Computed values

clean Si(001)-(2×1) surface, band of the symmetric stretch of H bonded to two Si (one mode per cell) at the reacting site after the step Si2H6(g) → Si2H5* + H* (at the two atoms of one dimer (bare Si and bare Si)), A_cell = 2.4 nm² by DFT (PBEsol) (remark: the product may have lower forms) => harm. freq. 983 cm-1
beta-Si3N4 [P63/m], Ti on Si's site next to interstitial H, charge -2, Cs symmetry, local vibrational mode: the 7th highest of 7, mostly of atoms other than the defect's H, in a phonon gap by r2SCAN meta-GGA (remark: its lab check passed, but had no case like this) => harm. freq. 780 cm-1
amorphous SiO₂ surface carrying 4.1 × 10¹⁴ OH/cm², band of the umbrella of CH3 bonded to N (mixed with the antisymmetric deformation of CH3 bonded to Si; 2 modes per cell) at the reacting site before the step O-H* + O-SiMe2(NMe2)* → (O)2SiMe2* + HNMe2 (earlier: SiMe2(NMe2)2 binds at O-H and loses NMe2 as HNMe2), A_cell = 1.5 nm² by DFT (PBEsol) (remark: such values missed their lab check in r2SCAN+rVV10; one small patch, and a learned potential made the glass) => intensity-weighted average harmonic wavenumber 1379 cm-1